Relaxed structures from a DFT study of these cases:
- atomic B on the Al-terminated γ-TiAl(110) surface; indices of the four-atom cell, 1.5 B atoms/nm²
- subsurface interstitial B under the Al-terminated γ-TiAl(110) surface; indices of the four-atom cell, 1.5 B atoms/nm²
- inward diffusion of B at the Al-terminated γ-TiAl(110) surface; indices of the four-atom cell, 1.5 B atoms/nm²
- outward diffusion of B at the Al-terminated γ-TiAl(110) surface; indices of the four-atom cell, 1.5 B atoms/nm²
- the transition state for diffusion of B into the Al-terminated γ-TiAl(110) surface; indices of the four-atom cell, 1.5 B atoms/nm²

They can include metastable forms, forms that only their symmetry keeps from distorting, and reference structures, such as a clean host or a free molecule. Many lattices were held, and may come from another functional. Learned potentials proposed many of the starting structures, and made any amorphous part.

A slab (30 Al, 1 B and 24 Ti atoms), relaxed in rev-vdW-DF2 with the first 18 atoms held:
55
Lattice="8.5959 0 0 -2.7507 7.9604 0 0 0 24.7" pbc="T T F"
Al 4.298 0 5.5
Al -0.459 1.327 5.5
Al 3.381 2.654 5.5
Al -1.375 3.98 5.5
Al 2.464 5.307 5.5
Al -2.292 6.634 5.5
Ti 1.92 0.663 6.904
Ti 5.759 1.99 6.904
Ti 1.003 3.317 6.904
Ti 4.842 4.644 6.904
Ti 0.086 5.97 6.904
Ti 3.925 7.297 6.904
Al 4.298 0 8.307
Al -0.459 1.327 8.307
Al 3.381 2.654 8.307
Al -1.375 3.98 8.307
Al 2.464 5.307 8.307
Al -2.292 6.634 8.307
Ti 1.921 0.663 9.73
Ti 5.759 1.99 9.727
Ti 1.002 3.317 9.73
Ti 4.843 4.642 9.731
Ti 0.086 5.97 9.73
Ti 3.925 7.298 9.731
Al 8.136 1.325 11.116
Al 3.383 2.655 11.116
Al -1.376 3.982 11.118
Al 2.469 5.31 11.12
Al 6.3 6.63 11.12
Al 1.549 7.959 11.118
Ti 1.912 0.661 12.498
Ti 5.759 1.99 12.496
Ti 1.01 3.32 12.498
Ti 4.839 4.645 12.53
Ti 0.086 5.971 12.502
Ti 3.928 7.296 12.531
Al 4.284 0 13.916
Al -0.454 1.333 13.916
Al 3.376 2.647 13.916
Al -1.362 3.981 13.916
Al 2.452 5.305 13.936
Al -2.28 6.637 13.936
Ti 5.759 1.99 15.307
Ti 1.905 0.665 15.356
Ti 1.017 3.316 15.356
Ti 4.852 4.629 15.376
Ti 0.086 5.97 15.368
Ti 3.915 7.312 15.379
Al 4.279 0.02 16.636
Al -0.463 1.349 16.633
Al 3.385 2.631 16.633
Al -1.357 3.96 16.636
Al 2.391 5.282 16.735
Al -2.22 6.657 16.736
B 4.384 5.969 16.963

A slab (30 Al, 1 B and 24 Ti atoms), relaxed in rev-vdW-DF2 with the first 18 atoms held:
55
Lattice="8.5959 0 0 -2.7507 7.9604 0 0 0 24.7" pbc="T T F"
Al 4.298 0 5.5
Al -0.459 1.327 5.5
Al 3.381 2.654 5.5
Al -1.375 3.98 5.5
Al 2.464 5.307 5.5
Al -2.292 6.634 5.5
Ti 1.92 0.663 6.904
Ti 5.759 1.99 6.904
Ti 1.003 3.317 6.904
Ti 4.842 4.644 6.904
Ti 0.086 5.97 6.904
Ti 3.925 7.297 6.904
Al 4.298 0 8.307
Al -0.459 1.327 8.307
Al 3.381 2.654 8.307
Al -1.375 3.98 8.307
Al 2.464 5.307 8.307
Al -2.292 6.634 8.307
Ti 1.925 0.664 9.731
Ti 5.754 1.988 9.72
Ti 1.012 3.321 9.727
Ti 4.829 4.64 9.733
Ti 0.099 5.978 9.735
Ti 3.914 7.293 9.737
Al -0.455 1.324 11.112
Al 3.381 2.656 11.117
Al -1.376 3.985 11.094
Al 2.467 5.312 11.131
Al 6.299 6.633 11.123
Al 1.547 7.958 11.124
Ti 1.931 0.667 12.504
Ti 5.753 1.987 12.473
Ti 1.018 3.327 12.513
Ti 4.829 4.643 12.522
Ti 0.093 5.975 12.53
Ti 3.914 7.296 12.531
Al 7.213 3.972 13.829
Al 8.14 1.317 13.891
Al 3.379 2.666 13.941
Al 6.291 6.641 13.922
Al 1.552 7.952 13.949
Al 2.488 5.317 13.975
Ti 1.864 0.671 15.322
Ti 5.799 2.043 15.314
Ti 0.922 3.334 15.333
Ti -0.023 5.904 15.335
Ti 4.994 4.62 15.434
Ti 4.003 7.326 15.45
B 7.239 3.707 15.995
Al 4.289 0.013 16.625
Al -0.513 1.494 16.646
Al 3.367 2.65 16.629
Al 2.479 5.308 16.69
Al -2.237 6.658 16.75
Al -0.131 4.534 17.619

A slab (30 Al, 1 B and 24 Ti atoms), relaxed in rev-vdW-DF2 with the first 18 atoms held:
55
Lattice="8.5959 0 0 -2.7507 7.9604 0 0 0 24.7" pbc="T T F"
Al 4.298 0 5.5
Al -0.459 1.327 5.5
Al 3.381 2.654 5.5
Al -1.375 3.98 5.5
Al 2.464 5.307 5.5
Al -2.292 6.634 5.5
Ti 1.92 0.663 6.904
Ti 5.759 1.99 6.904
Ti 1.003 3.317 6.904
Ti 4.842 4.644 6.904
Ti 0.086 5.97 6.904
Ti 3.925 7.297 6.904
Al 4.298 0 8.307
Al -0.459 1.327 8.307
Al 3.381 2.654 8.307
Al -1.375 3.98 8.307
Al 2.464 5.307 8.307
Al -2.292 6.634 8.307
Ti 1.905 0.651 9.729
Ti 5.78 1.987 9.732
Ti 0.973 3.304 9.709
Ti 4.872 4.657 9.708
Ti 0.065 5.974 9.732
Ti 3.94 7.31 9.729
Al 8.137 1.315 11.123
Al 3.406 2.588 11.063
Al -1.376 3.981 11.111
Al 2.439 5.374 11.063
Al -2.293 6.648 11.123
Al 4.297 0.001 11.154
Ti 1.893 0.63 12.542
Ti 5.801 1.981 12.539
Ti 0.915 3.288 12.535
Ti 4.93 4.675 12.534
Ti 0.042 5.982 12.539
Ti 3.951 7.334 12.541
B 2.923 3.981 12.567
Al 4.297 0.002 13.951
Al 8.137 1.317 13.985
Al 3.41 2.575 14.049
Al -1.376 3.981 13.996
Al 2.435 5.388 14.048
Al -2.296 6.647 13.985
Ti 1.899 0.65 15.421
Ti 5.782 1.99 15.412
Ti 0.97 3.305 15.427
Ti 4.874 4.659 15.427
Ti 0.062 5.975 15.411
Ti 3.945 7.315 15.421
Al 4.297 0.001 16.696
Al -0.459 1.329 16.739
Al 3.378 2.668 16.725
Al -1.376 3.983 16.735
Al 2.467 5.298 16.724
Al -2.293 6.636 16.739

A slab (30 Al, 1 B and 24 Ti atoms), relaxed in rev-vdW-DF2 with the first 18 atoms held:
55
Lattice="8.5959 0 0 -2.7507 7.9604 0 0 0 24.7" pbc="T T F"
Al 4.298 0 5.5
Al -0.459 1.327 5.5
Al 3.381 2.654 5.5
Al -1.375 3.98 5.5
Al 2.464 5.307 5.5
Al -2.292 6.634 5.5
Ti 1.92 0.663 6.904
Ti 5.759 1.99 6.904
Ti 1.003 3.317 6.904
Ti 4.842 4.644 6.904
Ti 0.086 5.97 6.904
Ti 3.925 7.297 6.904
Al 4.298 0 8.307
Al -0.459 1.327 8.307
Al 3.381 2.654 8.307
Al -1.375 3.98 8.307
Al 2.464 5.307 8.307
Al -2.292 6.634 8.307
Ti 1.915 0.663 9.71
Ti 5.766 1.992 9.734
Ti 1.004 3.317 9.745
Ti 4.834 4.639 9.735
Ti 0.091 5.969 9.71
Ti 3.926 7.297 9.729
Al 8.129 1.326 11.131
Al 3.385 2.661 11.123
Al 7.217 3.969 11.127
Al 2.474 5.305 11.127
Al 6.302 6.632 11.114
Al 1.548 7.956 11.112
Ti 1.914 0.713 12.484
Ti 5.729 1.978 12.519
Ti 1.008 3.315 12.548
Ti 4.863 4.644 12.523
Ti 0.1 5.916 12.481
Ti 3.923 7.295 12.52
Al 4.345 0.009 13.961
Al -0.451 1.33 13.97
Al 3.365 2.656 13.974
Al -1.358 3.971 13.968
Al 2.457 5.291 13.971
Al 6.25 6.614 13.956
B -0.378 7.291 14.047
Ti 5.74 1.982 15.333
Ti 4.871 4.644 15.339
Ti 3.914 7.284 15.343
Ti 0.989 3.303 15.471
Ti 1.923 0.726 15.591
Ti 0.117 5.911 15.589
Al 4.375 0.02 16.747
Al 8.05 1.296 16.708
Al 3.469 2.706 16.72
Al 7.145 3.928 16.715
Al 2.567 5.307 16.715
Al 6.236 6.611 16.731

A slab (30 Al, 1 B and 24 Ti atoms), relaxed in rev-vdW-DF2 with the first 18 atoms held:
55
Lattice="8.5959 0 0 -2.7507 7.9604 0 0 0 24.7" pbc="T T F"
Al 4.298 0 5.5
Al -0.459 1.327 5.5
Al 3.381 2.654 5.5
Al -1.375 3.98 5.5
Al 2.464 5.307 5.5
Al -2.292 6.634 5.5
Ti 1.92 0.663 6.904
Ti 5.759 1.99 6.904
Ti 1.003 3.317 6.904
Ti 4.842 4.644 6.904
Ti 0.086 5.97 6.904
Ti 3.925 7.297 6.904
Al 4.298 0 8.307
Al -0.459 1.327 8.307
Al 3.381 2.654 8.307
Al -1.375 3.98 8.307
Al 2.464 5.307 8.307
Al -2.292 6.634 8.307
Ti 1.918 0.663 9.725
Ti 5.764 1.994 9.73
Ti 0.998 3.317 9.729
Ti 4.847 4.645 9.73
Ti 0.079 5.968 9.73
Ti 3.926 7.299 9.725
Al 4.297 0 11.106
Al -0.458 1.322 11.121
Al 3.379 2.655 11.106
Al -1.376 3.981 11.133
Al 2.465 5.307 11.106
Al -2.294 6.639 11.122
Ti 1.946 0.676 12.487
Ti 5.738 1.988 12.511
Ti 1.015 3.324 12.508
Ti 4.829 4.638 12.509
Ti 0.105 5.973 12.512
Ti 3.897 7.285 12.488
Al 8.117 1.368 13.917
Al 3.373 2.659 13.915
Al 7.219 3.979 13.943
Al 2.472 5.298 13.914
Al -2.275 6.597 13.925
Al 1.547 7.959 13.909
Ti 1.049 3.36 15.35
Ti 2.022 0.693 15.374
Ti 5.671 1.992 15.36
Ti 4.792 4.594 15.352
Ti 0.178 5.963 15.357
Ti 3.822 7.259 15.377
B 8.59 0.009 15.51
Al 7.219 3.98 16.615
Al 3.368 2.669 16.699
Al 2.474 5.284 16.701
Al 1.547 7.957 16.718
Al 8.063 1.506 16.812
Al -2.211 6.458 16.789

A slab (30 Al, 1 B and 24 Ti atoms), relaxed in rev-vdW-DF2 with the first 18 atoms held:
55
Lattice="8.5959 0 0 -2.7507 7.9604 0 0 0 24.7" pbc="T T F"
Al 4.298 0 5.5
Al -0.459 1.327 5.5
Al 3.381 2.654 5.5
Al -1.375 3.98 5.5
Al 2.464 5.307 5.5
Al -2.292 6.634 5.5
Ti 1.92 0.663 6.904
Ti 5.759 1.99 6.904
Ti 1.003 3.317 6.904
Ti 4.842 4.644 6.904
Ti 0.086 5.97 6.904
Ti 3.925 7.297 6.904
Al 4.298 0 8.307
Al -0.459 1.327 8.307
Al 3.381 2.654 8.307
Al -1.375 3.98 8.307
Al 2.464 5.307 8.307
Al -2.292 6.634 8.307
Ti 1.019 3.247 9.677
Ti 0.067 6.039 9.677
Ti 1.918 0.663 9.756
Ti 5.784 1.997 9.753
Ti 4.844 4.644 9.754
Ti 3.904 7.292 9.752
Al 4.295 0.014 11.159
Al 8.14 1.314 11.159
Al 3.391 2.647 11.159
Al 7.166 3.965 11.164
B 0.546 4.644 11.176
Al 2.52 5.324 11.163
Al 6.294 6.64 11.159
Ti 1.918 0.663 12.56
Ti 5.786 1.998 12.561
Ti 4.843 4.644 12.568
Ti 3.902 7.292 12.561
Ti 1.019 3.244 12.673
Ti 0.067 6.043 12.672
Al 4.313 0.014 14.007
Al 8.123 1.314 14.009
Al 3.402 2.655 14.003
Al 7.214 3.98 14.021
Al 2.471 5.31 14.02
Al 6.283 6.633 14.003
Ti 1.92 0.665 15.421
Ti 5.747 1.986 15.422
Ti 4.843 4.645 15.431
Ti 3.94 7.305 15.422
Ti 1.01 3.323 15.479
Ti 0.079 5.968 15.478
Al 4.305 0.005 16.743
Al 8.131 1.326 16.745
Al 3.392 2.651 16.748
Al 6.292 6.64 16.749
Al 7.2 3.969 16.758
Al 2.485 5.323 16.756
